Compound  Symmetry  System  Functional  Remark  Result
a-Al<sub>2</sub>O<sub>3</sub> slab with 7.2 surface OH per nm²  -  reaction O-H* + Mo(NtBu)2(NMe2)2 → O-Mo(NtBu)2(NMe2)* + HNMe2 (Mo(NtBu)2(NMe2)2 = bis(tert-butylimido)bis(dimethylamido)molybdenum) at a full inhibitor layer of acetylacetone (enol) (bound by Hacac + OH* → C5H7O2* + H2O; 3.6 per nm²), 1.11 nm² slab cell, gas phase at 10 Pa  transition-state theory on r2SCAN+rVV10  not checked against measurements; a surface atom is drawn up, over an unknown barrier; an unconfirmed saddle; crowded by its periodic images; one patch of a glass that a learned potential made; the slab has a lower form; with estimated vibrations  log10 of the net rate per site in s⁻¹, ignoring competing reactions (150 °C) -15.3; log10 of the net rate per site in s⁻¹, ignoring competing reactions (250 °C) -13.5; log10 of the net rate per site in s⁻¹, ignoring competing reactions (350 °C) -12.2
conversion of adsorbed CH<sub>2</sub> and adsorbed oxygen into adsorbed CH and adsorbed OH on Ru(10-15)  -  -  harmonic transition-state theory on rev-vdW-DF2  this method missed its lab check on barriers  log10 of the forward rate constant in s⁻¹ (200 °C, per site at unit coverages) -0.1; log10 of the forward rate constant in s⁻¹ (300 °C, per site at unit coverages) 2.3; log10 of the forward rate constant in s⁻¹ (400 °C, per site at unit coverages) 3.9; log10 of the backward rate constant in s⁻¹ (300 °C, per site at unit coverages) 0.5
single molybdenum adatom on Cu(111) whose surface layer is a quarter In  -  -  RPBE  not checked against measurements; functionals disagree on its spin; the added element's arrangement is assumed  hopping diffusion barrier in the easiest direction 0.424 eV; barrier for exchange with a surface atom 0.721 eV
C<sub>2</sub>H<sub>4</sub> on N-terminated ε-TaN(10-11)  -  -  r2SCAN+rVV10//rev-vdW-DF2  the same calculation in rev-vdW-DF2 missed its lab check  adsorption energy (negative if bound) -2.36 eV; formation energy (against CH4(g) and H2(g)) 0.26 eV
bixbyite In2O3  Ia-3  vacancy of In, on the In site with 6 O neighbours at a mean 2.19 Å, net spin 3 μB at charge +2 and 2 μB at charge +1  HSE06 hybrid DFT  the same atoms are lower as another defect; the spin is unsure; such barriers missed their lab check, and real ones can be far lower  Marcus capture barrier (electron capture at charge +2) 0.28 eV
a-HfO<sub>2</sub> slab with 6.7 surface OH per nm²  -  reaction Ru(tmm)(CO)3 → Ru(tmm)(CO)2* + CO (Ru(tmm)(CO)3 = tricarbonyl(trimethylenemethane)ruthenium) at a full inhibitor layer of butanethiol (bound by BuSH + OH* → C4H9S* + H2O; 3.3 per nm²), 1.19 nm² slab cell, gas phase at 10 Pa  transition-state theory on optB88-vdW//r2SCAN+rVV10  not checked against measurements; a structure isn't fully relaxed; from a constrained structure, not a true saddle; one patch of a glass that a learned potential made; the final products' energy is unknown; with estimated vibrations  log10 of the net rate per site in s⁻¹, ignoring competing reactions (150 °C) -36.1; log10 of the net rate per site in s⁻¹, ignoring competing reactions (250 °C) -29.3; log10 of the net rate per site in s⁻¹, ignoring competing reactions (350 °C) -24.6
gas-phase dissociation NHSiMe3 → (CH3)3SiN + H  -  parent molecule: trimethylsilylaminyl radical  B2GP-PLYP-D3(BJ)//ωB97X-D3(BJ)  not checked against measurements  bond dissociation energy at 0 K 4.02 eV
amorphous indium zinc oxide with an atomic In:Zn ratio of 2:1  -  O atom (bonded to 2 In and 2 Zn; 3.00 Å from the defect) at interstitial H (charge +1; as a hydroxyl; nearest metals Zn at 2.4 Å, Zn at 2.5 Å, In at 2.6 Å, In at 2.7 Å and In at 2.9 Å)  r2SCAN meta-GGA  not checked against measurements; a learned potential made the glass; without the cell's charged background, about 0.2 eV higher per unit of positive charge; with the core hole its sign may differ  initial-state O 1s binding-energy shift (relative to its element's mean in the defect-free film) 0.15 eV; initial-state O 1s binding-energy shift (relative to the same atom without the defect) 0.11 eV
Si(100)(2×1) with 0.5 ML OH and 0.5 ML H paired on each dimer, with OH confined to one side of the row  -  F atom (bonded to Hf; one of 4 alike) of intact adsorbed HfF4, surface coverage 0.85 nm⁻²  PBEsol ΔSCF on r2SCAN+rVV10 geometries  not checked against measurements  core-level F 1s binding-energy shift (relative to F bonded to Hf in gaseous HfF4) -3.21 eV
bare W(110) versus amorphous SiO2 with 4.1 OH per nm²  -  initial uptake of methoxo(methyl)bis(methylcyclopentadienyl)hafnium with no inhibitor, precursor at 10 Pa  transition-state theory on r2SCAN+rVV10 (no better than guessing on published processes)  this method missed its lab check on sticking probabilities; first steps on ideal surfaces, not a film's selectivity; one patch of a glass that a learned potential made; the reference surface relaxed to a lower form; the slab has a lower form; this approach missed its lab check on selectivity; uptake on W(110) may be too high  log10 of the uptake rate on W(110) over that on SiO2 (150 °C) 0.1; log10 of the uptake rate on W(110) over that on SiO2 (250 °C) 0.8; log10 of the uptake rate on W(110) over that on SiO2 (350 °C) 1.8
NiAs-type scandium monotelluride  -  r2SCAN-relaxed structure  HSE06 + Boltzmann transport with a constant relaxation time  the same calculation in r2SCAN missed its lab check on Hall coefficients for a constant mean free path; without dispersion, so weakly bound layers or chains may lie too far apart; so anisotropic that a polycrystal's value can lie far from the mean  ordinary weak-field Hall coefficient at 295 K (negative if electron-like) (field along a) -1.30 ×10⁻¹⁰ m³/C; ordinary weak-field Hall coefficient at 295 K (negative if electron-like) (field along c) 8.25 ×10⁻¹⁰ m³/C; ordinary weak-field Hall coefficient at 295 K (negative if electron-like) (averaged over directions) 1.88 ×10⁻¹⁰ m³/C
Fe + Tc system (two neutral atoms in free space)  -  spin treatment: unrestricted, state: lowest found  scalar-relativistic Hartree-Fock  unlike r2SCAN's  net number of unpaired spins (0.6 Å apart) 5; net number of unpaired spins (1 Å apart) 1; net number of unpaired spins (1.1 Å apart) 1; net number of unpaired spins (1.2 Å apart) 1; net number of unpaired spins (1.3 Å apart) 1; net number of unpaired spins (1.6 Å apart) 1
scandium trialuminide  Pm-3m  substitutional Re impurity at the Al site  r2SCAN + defect scattering theory  not checked against measurements  residual resistivity in the dilute limit 30.5 μΩ cm per at.%
CHNC* → CH* + CN* on Ir(111)  -  -  optB88-vdW//rev-vdW-DF2  the same calculation in rev-vdW-DF2 missed its lab check  activation barrier from the adsorbed reactant 0.82 eV
w-Al<sub>0.67</sub>Sc<sub>0.33</sub>N:B with B at 16.7% of cation sites  -  (0001) film, -1% biaxial strain, Al<sub>24</sub>Sc<sub>16</sub>B<sub>8</sub>N<sub>48</sub> SQS cell, homogeneous polarization switching via the h-BN-like structure  DFT (PBEsol)  the same calculation in r2SCAN+rVV10 missed its lab check; real films switch at far lower fields  intrinsic coercive field from the path's steepest slope (forward) 34.4 MV/cm; intrinsic coercive field from the path's steepest slope (backward) 21.2 MV/cm
bare Co(0001)  -  reaction Hf(NMe2)4 → Hf(NMe2)3* + NMe2* (Hf(NMe2)4 = tetrakis(dimethylamido)hafnium) at a full inhibitor layer of (dimethylamino)trimethylsilane (bound by SiMe3(NMe2) → SiC5H14N* + ½ H2; 2.0 per nm²), less one molecule per cell,, 1.47 nm² cell  optB88-vdW//r2SCAN+rVV10  not checked against measurements; an unconfirmed saddle; the inhibitors move aside, over an unknown barrier  transition-state energy (relative to the separated reactants) -1.53 eV
beta-trisilicon tetranitride  -  substitutional Ga impurity at the Si site, charge -1, atom: N with 2 Si at 1.68 Å and 1 Ga at 1.88 Å, 1.9 Å from the defect  HSE06 ΔSCF on r2SCAN geometries  such values missed their lab check  core-level N 1s binding-energy shift (relative to the same site in the perfect crystal) -1.33 eV; core-level N 1s binding-energy shift (relative to the mean over N's sites in the perfect crystal) -1.23 eV
amorphous SiO<sub>2</sub> surface bearing 4.1 OH per square nanometre  -  etch step (*O)2SiF2 + H2O(g) → (*O)SiF2(OH) + *OH (H2O breaking the Si-O back bond; once the site has reacted with 1 HF), Si site, starting bonds (Å): F 1.57, F 1.57, O 1.61, O 1.61, cell 1.45 nm²  ωB97M-V//r2SCAN+rVV10  r2SCAN+rVV10 missed its lab check on barriers; a higher saddle may lie on the way; one patch of a glass that a learned potential made; one site of one small amorphous model; the surface is metastable, as it has a lower form  activation barrier (from the adsorbed state) 1.65 eV; transition-state energy (relative to the separated reactants) 0.92 eV; reverse barrier 1.28 eV
slab model of the orthorhombic Pca21 Hf<sub>0.5</sub>Zr<sub>0.5</sub>O<sub>2</sub> (110) surface (free-standing, 8 cation layers)  -  polar c axis, alternating Hf and Zr planes, under -1.5% biaxial strain, clean surfaces  r2SCAN+rVV10  not checked against measurements  effective coordination number in cation layer 1 (counted from the surface, mean of both faces) 5.4; effective coordination number in cation layer 2 (counted from the surface, mean of both faces) 6.65; effective coordination number in cation layer 3 (counted from the surface, mean of both faces) 6.9; effective coordination number in cation layer 4 (counted from the surface, mean of both faces) 6.8
aqueous reaction between the OH⁻ anion and GeH<sub>3</sub>-H that breaks the Ge–H bond  -  3 additional explicit H₂O, etchant at 1 mol L⁻¹, associative reaction path  r2SCAN-D4/SMD//B3LYP-D4  this method missed its lab check; rough, as its top isn't a saddle; ωB97M-V's barriers for Ge and SiGe are far above those from measured etch rates  Gibbs energy barrier at 25 °C (largest rise from the reactants or any minimum reached first) 116.5 kJ/mol; log10 of the Eyring rate per bond in s⁻¹ (25 °C, 1 mol/L of etchant) -7.6
gaseous Ir(OAc)2  -  name: bis(acetato)iridium  ωB97M-V//ωB97X-D3(BJ)  not checked against measurements  vertical ionization energy 8.19 eV; adiabatic ionization energy 7.98 eV; vertical electron affinity 0.95 eV; adiabatic electron affinity 1.16 eV; anion vertical detachment energy 1.29 eV
alpha-aluminum trifluoride  -  C interstitial  DD-RSH-CAM  a lower state may be missing; a charge may not be stable; this method missed its lab check on levels  zero phonon line (electron capture at charge +1) 7.86 eV; relaxation energy (electron capture at charge +1) 2.45 eV; mean phonon energy (electron capture at charge +1) 117 meV; lower bound on the Huang Rhys factor (electron capture at charge +1) 20.9; classical barrier to nonradiative capture (electron capture at charge +1) 2.99 eV; emission peak if radiative (electron capture at charge +1) 5.41 eV
reaction MoHCp(CO)3* → MoH(CO)3* + (Cp)* on Mo(110)  -  -  harmonic transition-state theory on RPBE//rev-vdW-DF2  it probably has a faster way to split; only an estimate, as no saddle converged; further bonds break past the saddle  log10 of the forward rate constant in s⁻¹ (200 °C) -15.0; log10 of the forward rate constant in s⁻¹ (300 °C) -10.2; log10 of the forward rate constant in s⁻¹ (400 °C) -6.8; log10 of the backward rate constant in s⁻¹ (300 °C, per site at unit coverages) -11.1; log10 of the reaction probability per collision from the gas (300 °C) -5.2
HfOs<sub>2</sub> Laves phase  -  r2SCAN-relaxed structure  PBEsol + Boltzmann transport with a constant mean free path  the same calculation in r2SCAN missed its lab check  apparent carrier density from the size of the mean Hall coefficient at 295 K 10.4 ×10²² cm⁻³; Hall mobility at 295 K per nm of mean free path 0.370 cm²/(V s)